Within DFT (r2SCAN), ZrCu2Ni2In [P-4m2] is found to have a volume of 14.0 Å³ per atom.
Within DFT (r2SCAN), tetragonal Co₄PtAl₅ [P4/mmm] (ε_biax = -1.6% in the (001) plane) is found to have a strain normal to the (001) plane of 1.633 %.
hexagonal Sr₄Li₄AsPBi₂ [P6̄m2] was studied in DFT (r2SCAN), where its energy of formation equals -1.06 eV per atom.
Within revTPSS, GeIn2Te4 [I-4] is found to have a mean electron mass of 0.56 electron masses.
Within DFT (r2SCAN), orthorhombic Ba₂MnS₄ [Fmmm] (remark: not the ground state) is found to have a volume of 24.8 Å³ per atom.
delafossite silver aluminate [R3̄m] (uniaxially strained by +0.75% along [112̄0]) was studied in DFT (r2SCAN), where its onset of strong absorption (10 per μm) equals 3.390 eV, its reflectance at 589 nm equals 17.61 %, its refractive index at 589 nm equals 2.446, its extinction coefficient at 589 nm equals 0.000, its refractive index at 193 nm equals 0.922 and its extinction coefficient at 193 nm equals 1.128.
Within BEEF-vdW, trigonal Fe₂Ga₂S₅ [P3̄m1] (remark: not the ground state) is found to have a net moment of 0.84 μB per atom.
SrSnS2 [Amm2] was studied in rev-vdW-DF2 (remark: doubtful: the gap is so narrow that the bands may be inverted), where its hole mass (harmonic mean over directions) equals 0.196 m_e.
orthorhombic AlGaS₃ [Pmm2] was studied in PET-OMAD-S (machine-learned potential), where its volume equals 21.3 Å³ per atom.
trigonal Zr₂PdNi₃Al₂ [P3m1] was studied in DFT (r2SCAN) (remark: doubtful: the average over energy may be far from the value at the Fermi level itself, and can even change the other way), where its density of states within about 0.2 eV of the Fermi level equals 0.633 states/eV per atom.
tetragonal Pb₅GeSe₃S₃ [P4/mmm] (in the unit cell of Pb₅SnSe₃S₃) was studied in WC (remark: doubtful: the gap is so narrow that the bands may be crossed or inverted), where its calculated smallest direct gap equals 0.137 eV.
trigonal Au₃InBi [P3m1] (ε_biax = +3% in the (0001) plane) was studied in hybrid DFT (HSE06), where its density of states within about 0.2 eV of the Fermi level equals 0.262 states/eV per atom.
YOBr [P4/nmm] was studied in rev-vdW-DF2, where its mean electron mass equals 0.68 electron masses.
Within rVV10, triclinic C₄H₈N₁₀O₈ [P1̄] (ε_biax = +1.5% in the (001) plane) (remark: doubtful) is found to have a hole mass (harmonic mean over directions) of 5.029 m_e.
Within TM, orthorhombic FeCoPtAu₅ [Pmm2] is found to have a net moment of 0.64 μB per atom.
tetragonal Li₈Hg [I4/mmm] was studied in AM05, where its volume equals 18.2 Å³ per atom.
Within DFT (PBEsol), BaPtNiAl5 [Imm2] is found to have a volume of 18.7 Å³ per atom.
triclinic C₅H₄N₂O₃Se₂ [P1̄] was studied in r²SCAN+D3(BJ)-ATM, where its volume equals 11.8 Å³ per atom.
Ba3Ti2O7 [Imm2] (-1% biaxial strain in the (010) plane) was studied in hybrid DFT (HSE06), where its calculated smallest direct gap equals 3.524 eV.
Within DFT (r2SCAN), tetragonal MnRu₄Pb₃ [I4/mmm] is found to have a longitudinal speed of sound in a polycrystal of 4.200 km/s, a transverse speed of sound in a polycrystal of 1.974 km/s and an elastic Debye temperature of 257.3 K.
Ni2Ru3 [Immm] was studied in SevenNet-l3i5 (machine-learned potential), where its bulk modulus equals 273 GPa.
rhombohedral LaF₂I [R3̄m] (ε_biax = -3% in the (0001) plane) was studied in HSE06+D3, where its calculated band gap equals 4.53 eV.
hexagonal MgPd₃ [P6₃/mmc] was studied in DFT-LDA, where its density of states within about 0.2 eV of the Fermi level equals 1.076 states/eV per atom.
Within hybrid DFT (HSE06), LaTaO4 [Pbca] is found to have a mean electron mass of 0.54 electron masses.